Calculated properties

| compound | space group | case | functional | remark | result |
|---|---|---|---|---|---|
| α-cristobalite SiO2(101) slab bearing 4.9 single silanols (≡Si-OH) per square nanometer of surface | - | band of the symmetric N-H stretch of weakly hydrogen-bonded NH2 bonded to N (mixed with the N-H stretch of NH bonded to Mo and N; one mode per cell) at the reacting site after the step O-MoCl4* + N2H4 → O-MoCl3(NHNH2)* + HCl (earlier: MoCl5 binds at O-H and loses Cl as HCl), cell covering 1.6 square nanometres | rev-vdW-DF2 | the product may have lower forms | average bond length for the stretching mode 1.024 Å |
| first transition state in the aqueous cleavage of the Ga-N bond of [Ga(OH)3-NH2]⁻ (a cluster model of GaN in an alkali) by F⁻ | - | 3 further explicit waters, etchant at 1 mol/L, a path on which the metal first binds the new group; at this point: Ga-F forms | B3LYP-D4/C-PCM | continuum solvation is poor at so high a charge | forming Ga–F bond distance 2.344 Å |
| the reaction Ni(acac)2(g) + 23 O3(g) → Ni(s) + 10 CO2(g) + 23 O2(g) + 7 H2O(g) | - | acac: acetylacetonate | RPBE//rev-vdW-DF2 | this method missed its lab check, putting depositions too far uphill | ΔEel for the reaction -81.01 eV; reaction free energy at 200 °C with each gas at 1 bar -91.75 eV; reaction free energy at 300 °C with each gas at 1 bar -94.04 eV; reaction free energy at 400 °C with each gas at 1 bar -96.28 eV |
| monoclinic ZrO2 | P21/c | Cl on O's site next to Ta on Zr's site, charge 0, spin 1, on the O site with 3 Zr at a mean 2.09 Å, about C1 symmetry, nucleus: O with 3 Zr at 2.14 to 2.29 Å and 1 Ta at 2.22 Å, 2.22 Å from the atom with the most spin | DD-PBE0 on HSE06 geometries | - | isotropic ¹⁷O hyperfine constant A_iso 0.94 MHz; electron–nuclear dipolar coupling constant T for ¹⁷O (A∥ = A_iso + 2T) 1.90 MHz; ¹⁷O quadrupolar coupling constant CQ -1.79 MHz; ∫(ρ↑ − ρ↓) dV over the atom's Voronoi cell 0.066 electrons |